Simulation summary

HSE06 ΔSCF on r2SCAN geometries gives the B–F complex (B(C)–F(C)) in 4H-SiC (4H polytype, charge 0, on the C site with 4 Si at 1.89 Å, atom: B with 4 Si at 1.92 to 1.97 Å, part of the defect) (remark: such values missed their lab check, which had only other elements) a B 1s XPS chemical shift vs. B on the Si site (q = -1) of -3.15 eV. PBEsol ΔSCF on r2SCAN+rVV10 geometries gives a B atom (bonded to 3 F, and to O of the surface) of intact adsorbed BF3 on hydroxylated monoclinic HfO2(-111), with 2.3 terminal OH and 2.3 bridging OH per nm² (coverage 0.76 per nm²) (remark: not checked against measurements) a B 1s XPS peak shift in binding energy, referenced to B with 3 bonded F neighbours in BF3 vapour of -3.35 eV.